## Li2AuCl3 in P-3m1
DFT (PBE) results
E$_{form}$: -1.13 eV per atom

## manganese gallium germanide Mn$_{2}$Ga$_{2}$Ge in P$\bar{4}$c2
DFT (PBE) results
E$_{form}$: 0.09 eV per atom

## BaSrTi$_{2}$O$_{6}$ (BST50) in R3m
DFT (PBE) results
E$_{form}$: -3.11 eV per atom

## Ba2FeReO6 in I4/mmm
PBE+U results
E$_{form}$: -2.56 eV per atom

## iron cobalt nickel germanide Fe$_{3}$Co$_{4}$Ni$_{2}$Ge$_{3}$ in P$\bar{3}$m1
DFT-LDA results
remark: doubtful: it includes the strain energy of another functional's geometry
E$_{form}$: -0.12 eV per atom

## Rb3K3Ag2O2 in P4mm
r2SCAN meta-GGA results
remark: doubtful: it includes the strain energy of another functional's geometry
E$_{form}$: -0.62 eV per atom

## GeV$_{2}$C$_{2}$Sn in P3m1
revPBE results
remark: doubtful: it includes the strain energy of another functional's geometry
E$_{form}$: 0.32 eV per atom

## Mg3 S1 Se1 Te1 in Imm2, no. 44
DFT (PBE) results
remark: doubtful: it includes the strain energy of another functional's geometry
E$_{form}$: -1.16 eV per atom

## calcium titanium chloride CaTiCl$_{5}$ in C2/c
PET-OMat-S (machine-learned potential) results
E$_{form}$: -2.06 eV per atom

## ScAlO3 in R3c
rSCAN results
E$_{form}$: -3.60 eV per atom

## potassium copper oxide KCuO in I4/mmm
DFT (PBEsol) results
E$_{form}$: -0.99 eV per atom

## BaSiCO in P3m1
DFT (PBEsol) results
E$_{form}$: 0.16 eV per atom

## indium aluminum gallium phosphide In$_{6}$AlGaP$_{8}$ in Amm2
MACE-MPA-0 (machine-learned potential) results
E$_{form}$: -0.02 eV per atom

## ZrTaSe$_{2}$Te$_{2}$ in P2/m
DFT (PBE) results
E$_{form}$: -0.83 eV per atom

## calcium zirconium hafnium oxide Ca$_{2}$ZrHfO$_{6}$ in P4/mmm
DFT (PBEsol) results
remark: doubtful: it includes the strain energy of another functional's geometry
E$_{form}$: -3.28 eV per atom

## CrNbO4 in Pmn21
AM05 results
remark: doubtful: it includes the strain energy of another functional's geometry
E$_{form}$: -2.24 eV per atom

## potassium copper chloride K$_{2}$CuCl$_{4}$ in P4/mmm
optB88-vdW results
remark: not the ground state; doubtful: it includes the strain energy of another functional's geometry
E$_{form}$: -1.67 eV per atom
observed: K2CuCl4 (phase not stated): formation enthalpy = -1104 kJ/mol (single crystal, 298.15 K)

## SnGeSb$_{4}$S$_{8}$ in C2/m
rVV10 results
E$_{form}$: -0.40 eV per atom

## barium tantalum tin oxide Ba$_{2}$TaSnO$_{6}$ in P4/mmm
DFT (PBEsol) results
E$_{form}$: -2.65 eV per atom

## lanthanum palladium titanium oxide La$_{2}$PdTi$_{3}$O$_{10}$ in I$\bar{4}$m2
DFT (PBEsol) results
E$_{form}$: -2.95 eV per atom

## manganese germanide Mn$_{3}$Ge in Pm$\bar{3}$m
PET-OMat-S (machine-learned potential) results
E$_{form}$: -0.14 eV per atom

## Ta$_{2}$O$_{5}$ (tantalum pentoxide) in Pmm2
DFT (PBEsol) results
E$_{form}$: -2.87 eV per atom
observed: Ta2O5 (phase not stated): formation enthalpy = -2060 kJ/mol

## gallium vanadium oxide Ga$_{2}$V$_{2}$O$_{7}$ in Fd$\bar{3}$m
PBE+U results
E$_{form}$: -2.08 eV per atom

## CdI2-type hafnium diselenide
PBE+D3(BJ) results
E$_{form}$: -1.34 eV per atom